Computed values

second intermediate species formed when an aqueous HF₂⁻ ion breaks the tungsten–oxygen bond of the WO₃ model compound WO₂(OH)-OWO₂OH, 1 further explicit water, etchant at 1 mol/L, a path on which the metal first binds the new group; at this point: with the bond whole and a new group other than water on the metal | B3LYP-D4/C-PCM | r(W–O_leaving) 1.958 Å
TS1, in water, for the HF₂⁻ anion, accompanied by NH₄⁺, cleaving the W-O bond of WO₂(OH)-OWO₂OH (WO₃ cluster model), 3 further explicit waters, etchant at 1 mol/L, its parts already together, a path on which the metal first binds the new group; at this point: W-F forms and H transfer | B3LYP-D4/C-PCM | r(W–O_leaving) 1.883 Å | unsigned wavenumber of the imaginary mode 79 1/cm | internuclear distance of the nascent W–F bond 2.899 Å | angle of the bond being formed to the leaving-group bond 70 °